{"compound": "RbBiO3", "space_group": "Pm-3m, no. 221", "method": "HSE06 with spin-orbit coupling", "separation of the Weyl points nearest the Fermi level by HSE06 [Å⁻¹]": 0.00, "log10 of the conduction electrons per cm³ at 300 K by HSE06": 20.9}